Task: estimate the r²SCAN+rVV10 result for K2ZnGeBr6 (R3).
Answer: m_h (∥ ab) 5.0 m₀ and c-axis hole effective mass 1.5 m₀